Simulation summary

At the r²SCAN molecular dynamics level, a struck Sb lattice atom in AlSb (aluminum antimonide) (No. 216) (E_PKA = 14.3 eV, one run, T = 0 K, 144 atoms, CN = 4 (Al), initial velocity along [0.32 -0.48 1], 26° off the PKA→bonded neighbor vector, impact parameter b = 1.2 Å to Al 2.4 Å ahead) shows a number of vacant Al sites left of 1, a number of vacant Sb sites left of 0.00, a number of atoms left out of place (interstitial, shifted or on another element's site) of 1, a number of atoms that took a like atom's site of 0.00 and a final distance of the struck atom from its site of 0.3 Å.